DFT results

cubic Y<sub>4</sub>IrIn (F-43m), neutral Y monovacancy, 24f site at (0.31, 0, 0), Y-rich conditions by r²SCAN => defect formation energy 2.01 eV
monoclinic InGaZnO<sub>4</sub> (P2/m), defect pair of a Zn monovacancy and a Zn monovacancy, chemically ordered alloy by HSE (remark: v_Zn–v_Zn(-4) may not be converged; v_Zn–v_Zn can rearrange into a lower defect; shallow levels aren't counted) => lowest stable charge -4 e
NdB3O6 (C2/c), N on O's site, site 8f at 0.11 0.11 0.71, in the growth that favours it most by r2SCAN with HSE06 band edges => formation energy with Fermi level at valence band top (charge +3) 0.95 eV, formation energy with Fermi level at valence band top (charge +2) 0.51 eV, formation energy with Fermi level at valence band top (charge 0) 2.56 eV, formation energy with Fermi level at valence band top (charge -1) 5.21 eV
rhombohedral YOF (R-3m), Mg on Y's site by r2SCAN with HSE06 band edges => zero phonon line (electron capture at charge 0) 5.40 eV, relaxation energy (electron capture at charge 0) 1.86 eV, mean phonon energy (electron capture at charge 0) 49 meV, lower bound on the Huang Rhys factor (electron capture at charge 0) 38.4, classical barrier to nonradiative capture (electron capture at charge 0) 1.68 eV, emission peak if radiative (electron capture at charge 0) 3.54 eV
β-Ga<sub>2</sub>O<sub>3</sub>, Er replacing Ga, 4i site at (0.34, 0, 0.19), under the growth conditions most favorable for the defect by r2SCAN with HSE06 band edges => formation energy with Fermi level in mid gap 1.25 eV
trigonal SrAs<sub>2</sub>O<sub>6</sub> (P-31m), Ni replacing As by HSE => transition level above valence band (0/-1) 1.20 eV, transition level below conduction band (0/-1) 4.39 eV, transition level above valence band (-1/-2) 3.86 eV, transition level below conduction band (-1/-2) 1.73 eV, transition level above valence band (-2/-3) 4.70 eV, transition level below conduction band (-2/-3) 0.89 eV
α-quartz SiO<sub>2</sub>, migration of the C interstitial, neutral by r²SCAN (remark: The r2SCAN search in 72 sites also met a path whose top is at only about 2.5 eV; The lowest form's or the saddle's largest moves, in the smaller cell and then in HSE06, add up to over 0.8 Å, so HSE06's value is less sure; this method missed its lab check) => migration barrier (in all three dimensions) 3.36 eV
monoclinic HfZrO<sub>4</sub> (Pc), defect pair of F replacing O and Ta replacing Hf, chemically ordered alloy by r²SCAN => lowest energy found relative to the nearest pair (charge +2, 3.55 Å apart) -0.11 eV, lowest energy found relative to the nearest pair (charge +2, 3.74 Å apart) -0.10 eV, lowest energy found relative to the nearest pair (charge +2, 4.45 Å apart) -0.09 eV, lowest energy found relative to the nearest pair (charge +2, 4.74 Å apart) -0.11 eV, lowest energy found relative to the nearest pair (charge +2, 4.77 Å apart) -0.14 eV, lowest energy found relative to the nearest pair (charge +2, 4.81 Å apart) -0.11 eV
A15 Mo3Ge (Pm-3n), (110) surface, ending in half a plane of Ge over Mo by r²SCAN => outer atoms move out from slab middle (Ge) -0.12 Å
orthorhombic In<sub>2</sub>SiF<sub>6</sub> (Fmmm), (001)-oriented surface, terminated by In over 2 F by r2SCAN+rVV10 => outer atoms move out from slab middle (In) -0.02 Å
gamma-Ca<sub>2</sub>SiO<sub>4</sub>, interstitial Si by r2SCAN with HSE06 band edges (remark: further charges may be stable) => unpaired electrons (charge +4) 0.00, unpaired electrons (charge +2) 0.00, unpaired electrons (charge +1) 1, unpaired electrons (charge 0) 0.00
L12 ScAl<sub>3</sub>, La as a dilute alloying solute by r²SCAN (remark: it replaces Sc; with a chemical potential of -1.92 eV for the replaced atom) => heat of solution from its element -0.63 eV
AgBi3O2(PO4)2 (P1), (001) surface, ending in O over BiO, from the bulk band edges by r²SCAN => ionization energy 6.25 eV
Cd3ZnTe4 (P-43m), Te on Zn's site by DD-RSH-CAM => transition level above valence band (-1/-2) 1.69 eV, transition level below conduction band (-1/-2) 0.43 eV
La2TeS2 (P-3m1), (01-11) surface, ending in S over La, from the bulk band edges by HSE => ionization energy 5.67 eV
orthorhombic Hf<sub>3</sub>O<sub>3</sub>N<sub>2</sub> (Cmcm), Hf monovacancy, crystallographic site 4c, frac. coords. [0, 0.19, 0.25] by r2SCAN with HSE06 band edges => transition level above valence band (+2/+1) 1.50 eV, transition level below conduction band (+2/+1) 3.07 eV, transition level above valence band (+1/0) 1.87 eV, transition level below conduction band (+1/0) 2.71 eV, transition level above valence band (0/-4) 2.17 eV, transition level below conduction band (0/-4) 2.41 eV
L12 TiZn3 (Pm-3m), (110) surface, ending in 2 Zn over TiZn by r²SCAN => work function 4.15 eV
tetragonal ThNI (P4/nmm), N monovacancy by r2SCAN+rVV10 with HSE06 band edges (remark: further charges may be stable) => unpaired electrons (charge +3) 0.00, unpaired electrons (charge +2) 1, unpaired electrons (charge +1) 0.00
Zn(In<sub>x</sub>Al<sub>1−x</sub>)<sub>2</sub>Te<sub>4</sub> (x = 0.25) (I-4), chemically disordered alloy by r2SCAN+rVV10 => volume 31.1 Å³/atom
CdI2-type SnSe<sub>2</sub>, Ga replacing Sn, optimal growth conditions for forming the defect by r2SCAN+rVV10 with HSE06 band edges => formation energy with Fermi level at valence band top (charge +1) 0.86 eV, formation energy with Fermi level at valence band top (charge 0) 1.12 eV, formation energy with Fermi level at valence band top (charge -1) 1.64 eV
orthorhombic La<sub>4</sub>PSe<sub>3</sub> (Cmmm), (010)-oriented surface, terminated by La over 2 Se and, on the other side, terminated by La<sub>2</sub>PSe over La by r2SCAN+rVV10 => mean surface energy 0.77 J/m², mean tensile surface stress averaged over directions 1.1 N/m
tetragonal SnGe<sub>2</sub>Si (I-42d), (001)-oriented surface, terminated by a half-occupied layer of Ge over SnSi, from the bulk band edges by HSE => ionization energy 4.68 eV
triclinic HfTiO<sub>4</sub> (P-1), (-111)-oriented surface, terminated by O over O and O by r²SCAN => filled surface states above valence top 0.23 eV, tensile surface stress averaged over directions 2.7 N/m
orthorhombic MgGaF<sub>5</sub> (C222<sub>1</sub>), (010)-oriented surface, terminated by 2 F over Mg by r²SCAN => surface energy 0.85 J/m2
monoclinic Ba<sub>2</sub>Ho(BO<sub>3</sub>)<sub>2</sub>Cl (P2<sub>1</sub>/m), Cl monovacancy, optimal growth conditions for forming the defect by r2SCAN with HSE06 band edges => formation energy with Fermi level at valence band top (charge +1) -2.94 eV, formation energy with Fermi level at valence band top (charge 0) 1.13 eV, formation energy with Fermi level at valence band top (charge -1) 6.10 eV
cubic RuTe<sub>2</sub>, Te monovacancy by r2SCAN with HSE06 band edges => transition level above valence band (+2/+1) 0.54 eV, transition level below conduction band (+2/+1) 0.20 eV, transition level above valence band (+1/0) 0.69 eV, transition level below conduction band (+1/0) 0.05 eV
monoclinic ZrO<sub>2</sub>, defect pair of Al replacing Zr and N replacing O by HSE (remark: Al_Zr–N_O(+4) has rearranged away from the named sites) => transition level above valence band (+4/+3) 1.08 eV, transition level below conduction band (+4/+3) 4.12 eV
ThRh4B4 (P42/nmc), (100) surface, ending in half a plane of Rh over B by r²SCAN => surface energy 2.20 J/m2
MgCd2ZnTe4 (I-4) by r2SCAN+rVV10 with HSE06 band edges => p type limit above valence band -0.06 eV, n type limit below conduction band 0.08 eV
CaGe2O5 (Pbam), self-trapped hole by r²SCAN => trapping energy 0.86 eV, level above valence band 2.20 eV, distortion energy 1.34 eV, hopping barrier 0.32 eV
monoclinic InAsSe<sub>3</sub> (C2/m), Sn replacing In by HSE => transition level above valence band (+1/0) 0.83 eV, transition level below conduction band (+1/0) 0.05 eV
NbN<sub>1−x</sub>S<sub>x</sub> (x = 0.767) (P-6m2), chemically disordered alloy by r²SCAN => mean nearest neighbour distances (Nb–N) 2.35 Å, mean nearest neighbour distances (Nb–S) 2.51 Å